Computed values

According to r²SCAN + spin-orbit coupling, Mn₂Ni₉Te (P4/mmm, tetragonal) has a manganese orbital moment m_orb for S ∥ c of 0.013 Bohr magnetons and an orbital moment μL of Mn for spins parallel to the a axis of 0.014 Bohr magnetons. At the r²SCAN+rVV10 with HSE06 band edges level, rhombohedral GeSb₂Te₄(0001)/tetragonal CaCrO₄(100) (remark: this method missed its lab check) shows a conduction band offset ΔEc (positive if lower in CaCrO₄) of -0.03 eV. According to r2SCAN, gold-197 Mössbauer spectra of La₂Ag₃Au (Pmm2, orthorhombic) has a QS(Au) of 3.27 mm/s, an EFG tensor eigenvalue Vzz for Au of 30.8 ×10²¹ V/m² and a gold electric field gradient (EFG) asymmetry parameter of 0.06. According to HSE06 + spin-orbit coupling, hole transport in Y₂Zr₈O₁₉ (P4̄m2, tetragonal) (remark: The holes are so heavy that they may hop rather than move in bands, which the calculation assumes) has a (PF/τ)_max (300 K) of 3.7 ×10¹⁰ W/(m K² s), a (PF/τ)_max (600 K) of 11 ×10¹⁰ W/(m K² s) and a (PF/τ)_max (900 K) of 19 ×10¹⁰ W/(m K² s). At the r2SCAN level, Nb2AuAl (P4/mmm) shows a niobium electric field gradient (EFG) asymmetry parameter of 0.59, an EFG tensor eigenvalue Vzz for Au of -23.3 ×10²¹ V/m² and a gold electric field gradient (EFG) asymmetry parameter of 0.00. At the r2SCAN level, SrAu₂Ga₅ (C2/m, monoclinic) shows an EFG tensor eigenvalue Vzz for Au of 10.9 ×10²¹ V/m² and a gold electric field gradient (EFG) asymmetry parameter of 0.26. According to r²SCAN+U shifted to the HSE06 gap, Sr3Mn2PuO9 (C2/m) has a RI at 589 nm of 2.16. At the r2SCAN level, Ta₆MoFe (I4/mmm, tetragonal) shows a mean spins by Hirshfeld partitioning (Fe) of 1.59 μB. At the r²SCAN+rVV10 level, Ba₂IrBiN (P4/mmm, tetragonal) shows a T_vis of a 10 nm film of 49 %. At the r2SCAN level, Y₆Co₂Pd (Immm, orthorhombic) shows a Curie–Weiss θ of 325 K and a magnon band width of 625 meV. According to r²SCAN+rVV10 with HSE06 band edges, Mn on the Zn site in ZnBr₂ (I4₁/acd, tetragonal) (at the chemical potential limit most favorable to the defect) (remark: further charges may be stable) has a defect formation energy E^f for a mid-gap Fermi level of 0.27 eV. According to r²SCAN+rVV10, Fm-3m ScS(100) on I41md NbAs(001) (remark: the work of separation and contact potential missed their lab checks) has an ideal work of separation of 1.09 J/m², a minimum distance across the interface d_min of 2.77 Å and a V_CPD of -1.70 eV. At the HSE06 level, CuPSe₃ (R3̄, rhombohedral) shows a highest Cu on-site moment magnitude within atom-centered spheres of 0.37 Bohr magnetons and a highest Se on-site moment magnitude within atom-centered spheres of 0.13 Bohr magnetons. At the r²SCAN + spin-orbit coupling level, MgMnAu₄ (P4/mmm, tetragonal) shows a manganese orbital moment m_orb for S ∥ c of 0.011 Bohr magnetons and an orbital moment μL of Mn for spins parallel to the a axis of -0.010 Bohr magnetons. At the r²SCAN + spin-orbit coupling level, hole transport in CsGeTaS₅ (P1̄, triclinic) (remark: The undoped crystal's own electrons and holes change the coefficient by 10 μV/K or more up to 10¹⁸ per cm³ at 900 K, and the second set's often at heavier doping and lower temperature too. Those values hang on the gap, and on giving electrons and holes the same relaxation time. r2SCAN usually makes a gap too narrow. HSE06 gives these bands a gap of 1.70 eV) shows a (PF/τ)_max (900 K) of 24 ×10¹⁰ W/(m K² s). According to r2SCAN, GeO₂ (Ama2, orthorhombic) (T = 300 K) has an a-axis lattice thermal conductivity of a single 100 nm grain of 4.7 W m⁻¹ K⁻¹, a single-grain lattice thermal conductivity κl (b axis, 100 nm grain) of 4.0 W m⁻¹ K⁻¹ and a lattice thermal conductivity along the c axis within a single 100 nm grain of 8.3 W m⁻¹ K⁻¹. According to r2SCAN, Y₃Mg₂Ir₂PdZn (Amm2, orthorhombic) has an EFG tensor eigenvalue Vzz for Ir of 18.0 ×10²¹ V/m² and an iridium electric field gradient (EFG) asymmetry parameter of 0.54. At the r2SCAN level, ScHf₂AuN (P4/mmm, tetragonal) shows an EFG tensor eigenvalue Vzz for Hf of -34.4 ×10²¹ V/m² and a hafnium electric field gradient (EFG) asymmetry parameter of 0.28. According to r2SCAN, moganite-type AlPO4 (P2/c) (at 600 K) has a % of heat-carrying phonon scattering from 4ph processes of 11 and a percentage contribution of tunneling to thermal conductivity of 28. At the r²SCAN + spin-orbit coupling level, electrons as charge carriers in LaAuGe (P6₃mc, hexagonal) (remark: The undoped crystal's own electrons and holes change the coefficient by 10 μV/K or more up to 10²¹ per cm³ at 300 K, up to 10²¹ at 600 K and up to 10²¹ at 900 K, and the second set's often at heavier doping and lower temperature too. Those values hang on the overlap, and on giving electrons and holes the same relaxation time. r2SCAN can close a real gap) shows a Seebeck coefficient S at T = 900 K and doping concentration 1e+19 cm⁻³ of -7 μV K⁻¹. At the r2SCAN level, Pt₂RhGe (Fmmm, orthorhombic) shows a minimum unscreened ħω_p over polarizations of 2.79 eV, a lowest plasmon energy of 20.98 eV and a width of the hyperbolic frequency range of 0.00 eV. At the r2SCAN level, Y₃ZnAl (Cmcm, orthorhombic) shows an EFG tensor eigenvalue Vzz for Zn of -0.41 ×10²¹ V/m², a zinc electric field gradient (EFG) asymmetry parameter of 0.12, a Zn quadrupolar coupling magnitude of 1.21 MHz, a highest-frequency Zn NQR line of 0.362 MHz and an aluminum electric field gradient (EFG) asymmetry parameter of 0.28. At the r2SCAN level, Co₂NiIr (I4̄m2, tetragonal) shows an Ir quadrupolar coupling magnitude of 9.40 MHz and a highest-frequency Ir NQR line of 4.70 MHz. At the r²SCAN+rVV10 level, RbAuI₂Br₆ (P1̄, triclinic) shows an Au quadrupolar coupling magnitude of 84.8 MHz and a highest-frequency Au NQR line of 43.8 MHz.